{"compound": "Ag2 Ba1 Mg5", "space_group": "Immm, no. 71", "method": "DFT-r2SCAN", "unscreened plasma energy of free electrons [eV]": 5.11, "least unscreened plasma energy over polarisations [eV]": 4.62, "lowest plasmon [eV]": 8.92, "plasmonic quality −ε1/ε2 at 633 nm": 1.3, "sunlight absorbed by an opaque piece [%]": 23, "daylight through a 10 nm film [%]": 35}
{"compound": "Ag4 Se1", "space_group": "I4/m, no. 87", "method": "DFT-r2SCAN", "unscreened plasma energy of free electrons [eV]": 3.31, "least unscreened plasma energy over polarisations [eV]": 2.69, "sunlight absorbed by an opaque piece [%]": 50, "daylight through a 10 nm film [%]": 32, "width of hyperbolic range [eV]": 0.00, "mean interband ε2 from 800 to 2500 nm": 24}
{"compound": "Li2 P1 Pd3", "space_group": "R-3m, no. 166", "method": "DFT-r2SCAN", "unscreened plasma energy of free electrons [eV]": 4.57, "least unscreened plasma energy over polarisations [eV]": 4.36, "lowest plasmon [eV]": 17.47, "sunlight absorbed by an opaque piece [%]": 45, "daylight through a 10 nm film [%]": 32, "width of hyperbolic range [eV]": 0.00}
{"compound": "Au3 In3 Sb1", "space_group": "R-3, no. 148", "method": "DFT-r2SCAN", "unscreened plasma energy of free electrons [eV]": 5.20, "least unscreened plasma energy over polarisations [eV]": 4.66, "lowest plasmon [eV]": 11.30, "plasmonic quality −ε1/ε2 at 633 nm": 1.2, "sunlight absorbed by an opaque piece [%]": 20, "daylight through a 10 nm film [%]": 21}
{"compound": "Al2 Cu1 La1 Rh1", "space_group": "P4/nmm, no. 129", "method": "DFT-r2SCAN", "unscreened plasma energy of free electrons [eV]": 3.94, "least unscreened plasma energy over polarisations [eV]": 3.43, "lowest plasmon [eV]": 13.19, "plasmonic quality −ε1/ε2 at 633 nm": 0.34, "sunlight absorbed by an opaque piece [%]": 38, "daylight through a 10 nm film [%]": 27}
{"compound": "Cu2 In7 La3", "space_group": "Cmmm, no. 65", "method": "DFT-r2SCAN", "unscreened plasma energy of free electrons [eV]": 3.71, "least unscreened plasma energy over polarisations [eV]": 2.04, "lowest plasmon [eV]": 11.86, "plasmonic quality −ε1/ε2 at 633 nm": 0.21, "sunlight absorbed by an opaque piece [%]": 39, "daylight through a 10 nm film [%]": 26}
{"compound": "B2 Ir5 Mg3", "space_group": "P4/mbm, no. 127", "method": "DFT-r2SCAN", "unscreened plasma energy of free electrons [eV]": 5.42, "least unscreened plasma energy over polarisations [eV]": 3.84, "lowest plasmon [eV]": 21.53, "plasmonic quality −ε1/ε2 at 633 nm": 0.22, "sunlight absorbed by an opaque piece [%]": 39, "daylight through a 10 nm film [%]": 39}
{"compound": "Se6 Ta1 Ti2", "space_group": "P-31m, no. 162", "method": "r2SCAN+rVV10", "unscreened plasma energy of free electrons [eV]": 2.89, "least unscreened plasma energy over polarisations [eV]": 1.08, "lowest plasmon [eV]": 20.25, "sunlight absorbed by an opaque piece [%]": 59, "daylight through a 10 nm film [%]": 55, "width of hyperbolic range [eV]": 0.10}
{"compound": "YHfB4", "space_group": "P6/mmm", "method": "DFT-r2SCAN", "unscreened plasma energy of free electrons [eV]": 5.52, "least unscreened plasma energy over polarisations [eV]": 5.03, "lowest plasmon [eV]": 19.88, "sunlight absorbed by an opaque piece [%]": 51, "daylight through a 10 nm film [%]": 34, "width of hyperbolic range [eV]": 0.00}
{"compound": "Ba1 Ge2 Te4", "space_group": "I4/m, no. 87", "method": "r2SCAN+rVV10", "unscreened plasma energy of free electrons [eV]": 2.73, "least unscreened plasma energy over polarisations [eV]": 2.20, "lowest plasmon [eV]": 11.77, "sunlight absorbed by an opaque piece [%]": 65, "daylight through a 10 nm film [%]": 41, "width of hyperbolic range [eV]": 0.00}
{"compound": "Al1 Au2 Ca1 Mg1", "space_group": "I-4m2, no. 119", "method": "DFT-r2SCAN", "unscreened plasma energy of free electrons [eV]": 5.99, "least unscreened plasma energy over polarisations [eV]": 5.43, "lowest plasmon [eV]": 9.44, "plasmonic quality −ε1/ε2 at 633 nm": 2.0, "sunlight absorbed by an opaque piece [%]": 24, "daylight through a 10 nm film [%]": 38}
{"compound": "Br1 Cl2 Cr1 Tl1", "space_group": "P4/mmm, no. 123", "method": "r2SCAN+U+rVV10", "unscreened plasma energy of free electrons [eV]": 2.36, "lowest plasmon [eV]": 1.47, "width of clear window above plasmon [eV]": 2.62, "sunlight absorbed by an opaque piece [%]": 77, "daylight through a 10 nm film [%]": 97, "width of hyperbolic range [eV]": 0.07}
{"compound": "Ca2 Ga5 Ge1", "space_group": "Cmcm, no. 63", "method": "DFT-r2SCAN", "unscreened plasma energy of free electrons [eV]": 3.05, "least unscreened plasma energy over polarisations [eV]": 2.68, "lowest plasmon [eV]": 13.41, "sunlight absorbed by an opaque piece [%]": 41, "daylight through a 10 nm film [%]": 15, "width of hyperbolic range [eV]": 0.00}
{"compound": "LaAuSn2", "space_group": "Immm", "method": "DFT-r2SCAN", "unscreened plasma energy of free electrons [eV]": 2.66, "least unscreened plasma energy over polarisations [eV]": 2.37, "lowest plasmon [eV]": 12.59, "sunlight absorbed by an opaque piece [%]": 42, "daylight through a 10 nm film [%]": 22, "width of hyperbolic range [eV]": 0.00}
{"compound": "Cu3 In1 Mg2", "space_group": "P6₃/mmc, no. 194", "method": "DFT-r2SCAN", "unscreened plasma energy of free electrons [eV]": 5.53, "least unscreened plasma energy over polarisations [eV]": 4.97, "lowest plasmon [eV]": 12.11, "plasmonic quality −ε1/ε2 at 633 nm": 0.53, "sunlight absorbed by an opaque piece [%]": 28, "daylight through a 10 nm film [%]": 18}
{"compound": "La2 Pt1 Si1", "space_group": "P2₁/m, no. 11", "method": "DFT-r2SCAN", "unscreened plasma energy of free electrons [eV]": 2.44, "least unscreened plasma energy over polarisations [eV]": 2.18, "lowest plasmon [eV]": 12.82, "sunlight absorbed by an opaque piece [%]": 49, "daylight through a 10 nm film [%]": 31, "width of hyperbolic range [eV]": 0.00}
{"compound": "CaScPt2Ga", "space_group": "I-4m2", "method": "DFT-r2SCAN", "unscreened plasma energy of free electrons [eV]": 4.17, "lowest plasmon [eV]": 13.13, "sunlight absorbed by an opaque piece [%]": 47, "daylight through a 10 nm film [%]": 39, "width of hyperbolic range [eV]": 0.00, "mean interband ε2 from 800 to 2500 nm": 24}
{"compound": "Fe1 Pt6 Sc1", "space_group": "P4/mmm, no. 123", "method": "DFT-r2SCAN", "unscreened plasma energy of free electrons [eV]": 4.55, "least unscreened plasma energy over polarisations [eV]": 4.12, "sunlight absorbed by an opaque piece [%]": 37, "daylight through a 10 nm film [%]": 11, "width of hyperbolic range [eV]": 0.00, "mean interband ε2 from 800 to 2500 nm": 37}
{"compound": "Ag5 Sb1 Se5", "space_group": "C2/m, no. 12", "method": "DFT-r2SCAN", "unscreened plasma energy of free electrons [eV]": 3.16, "least unscreened plasma energy over polarisations [eV]": 2.33, "lowest plasmon [eV]": 15.24, "sunlight absorbed by an opaque piece [%]": 56, "daylight through a 10 nm film [%]": 40, "width of hyperbolic range [eV]": 0.00}
{"compound": "Ag1 Ge3 Te4", "space_group": "Imm2, no. 44", "method": "r2SCAN+rVV10", "unscreened plasma energy of free electrons [eV]": 3.92, "least unscreened plasma energy over polarisations [eV]": 2.92, "lowest plasmon [eV]": 16.43, "plasmonic quality −ε1/ε2 at 633 nm": 0.14, "sunlight absorbed by an opaque piece [%]": 34, "daylight through a 10 nm film [%]": 11}
{"compound": "Sc5Rh6Au", "space_group": "Immm", "method": "DFT-r2SCAN", "unscreened plasma energy of free electrons [eV]": 4.06, "least unscreened plasma energy over polarisations [eV]": 3.68, "lowest plasmon [eV]": 10.62, "plasmonic quality −ε1/ε2 at 633 nm": 0.16, "sunlight absorbed by an opaque piece [%]": 44, "daylight through a 10 nm film [%]": 33}
{"compound": "Au7 Bi2 Ge1", "space_group": "P-4m2, no. 115", "method": "DFT-r2SCAN", "unscreened plasma energy of free electrons [eV]": 4.17, "least unscreened plasma energy over polarisations [eV]": 2.77, "lowest plasmon [eV]": 10.45, "plasmonic quality −ε1/ε2 at 633 nm": 0.78, "sunlight absorbed by an opaque piece [%]": 28, "daylight through a 10 nm film [%]": 22}
{"compound": "Bi2 Mg1", "space_group": "I4/mmm, no. 139", "method": "r2SCAN+rVV10", "unscreened plasma energy of free electrons [eV]": 7.43, "least unscreened plasma energy over polarisations [eV]": 4.35, "lowest plasmon [eV]": 14.72, "plasmonic quality −ε1/ε2 at 633 nm": 0.48, "sunlight absorbed by an opaque piece [%]": 27, "daylight through a 10 nm film [%]": 30}
{"compound": "Ga2 Si2 Sr1", "space_group": "I4/mmm, no. 139", "method": "DFT-r2SCAN", "unscreened plasma energy of free electrons [eV]": 6.38, "least unscreened plasma energy over polarisations [eV]": 2.60, "lowest plasmon [eV]": 13.80, "sunlight absorbed by an opaque piece [%]": 39, "daylight through a 10 nm film [%]": 23, "width of hyperbolic range [eV]": 0.37}